HISS run on NiBi2F8, hafnium-for-bismuth substitution in a sheet, on 1 of 6 sublattice sites (remark: not the ground state) finished: calculated highest occupied to lowest unoccupied eigenvalue gap = 2.366 eV, net magnetic moment of the simulation cell (spin only) = 5 Bohr magnetons, max. atomic spin moment m_s = 1.818 Bohr magnetons
HSE06 run on CaF2 (space group Fm-3m), K substituting for Ca, 12.5% K finished: calculated highest occupied to lowest unoccupied eigenvalue gap = 0.000 eV
PBEsol run on In5AlSb6 (space group P-4m2), neutral indium-site vacancy (site 1 of 3), periodic cell with 24 atoms finished: calculated highest occupied to lowest unoccupied eigenvalue gap = 0.000 eV
PBEsol run on In3Ga3P2As4 (space group P3m1) finished: calculated highest occupied to lowest unoccupied eigenvalue gap = 0.000 eV
RS-DDH run on antifluorite sodium selenide, neutral sodium-site vacancy, periodic cell with 24 atoms (remark: doubtful: the cell's symmetry or starting geometry may have kept it from a lower structure) finished: calculated highest occupied to lowest unoccupied eigenvalue gap = 0.000 eV
WC run on Pb4SnS4Se (space group C2/m) finished: calculated highest occupied to lowest unoccupied eigenvalue gap = 0.050 eV
BEEF-vdW run on Ga2Al3As2Sb3 (space group R3m), indium-for-aluminum substitution (next to 3 As and 1 Sb), on 1 of 12 sublattice sites finished: calculated highest occupied to lowest unoccupied eigenvalue gap = 0.000 eV
AM05 run on Cu2HgSnSe4 (space group Pmn2_1) (remark: doubtful: the k-points may have missed a band edge, or a crossing of bands) finished: calculated highest occupied to lowest unoccupied eigenvalue gap = 0.036 eV
LDA run on In4P2AsSb (space group Cm), neutral interstitial copper, periodic cell with 32 atoms finished: calculated highest occupied to lowest unoccupied eigenvalue gap = 0.000 eV
PBEsol run on Y3Cu3Sb4 (space group I-43d), germanium-for-antimony substitution, on 1 of 16 sublattice sites finished: calculated highest occupied to lowest unoccupied eigenvalue gap = 0.000 eV
HSE06+D3(BJ) run on GeS2 (germanium disulfide) (space group P4_2/nmc), tantalum-for-germanium substitution, on 1 of 8 sublattice sites finished: calculated highest occupied to lowest unoccupied eigenvalue gap = 0.000 eV
PBEsol run on Li2B2S5 (space group Cmcm), bismuth-for-sulfur substitution (site 1 of 3), on 1 of 30 sublattice sites finished: calculated highest occupied to lowest unoccupied eigenvalue gap = 0.328 eV